Simulation summary

Calculations on Ti12Si17As7 (Amm2) with r2SCAN meta-GGA yield a density of 4.83 g/cm³, an energy above competing phases of 41 meV/atom, a cohesive energy of 4.92 eV/atom and a states at Fermi level of 0.25 per eV per atom.
With r2SCAN meta-GGA, we obtain for Hf3Ti3C5O (Cm) a density of 9.25 g/cm³, an energy above competing phases of 38 meV/atom, a cohesive energy of 7.52 eV/atom and a states at Fermi level of 0.23 per eV per atom.
With r2SCAN meta-GGA, we obtain for NbPtAl (F-43m) a density of 9.47 g/cm³, an energy above competing phases of 20 meV/atom and a cohesive energy of 6.03 eV/atom.
With r2SCAN meta-GGA, we obtain for LuCoB4 (Pbam) a density of 8.51 g/cm³, an energy above competing phases of -57 meV/atom, a cohesive energy of 6.27 eV/atom and a states at Fermi level of 0.29 per eV per atom.
Calculations on TlBr2Cl (Pnna) with r²SCAN+rVV10 yield a density of 5.56 g/cm³, an energy above competing phases of 11 meV/atom and a cohesive energy of 2.34 eV/atom.
Calculations on LiAl3As2Se2 (P-4m2) with r²SCAN+rVV10 yield a density of 3.61 g/cm³, an energy above competing phases of 14 meV/atom and a cohesive energy of 3.96 eV/atom.
With r²SCAN+rVV10, we obtain for KNbTe2 (P63/mmc) a density of 5.76 g/cm³, an energy above competing phases of 43 meV/atom and a cohesive energy of 3.96 eV/atom.
Calculations on Ca2As7I (P213) with r2SCAN meta-GGA yield a density of 4.66 g/cm³, an energy above competing phases of 46 meV/atom and a cohesive energy of 3.19 eV/atom.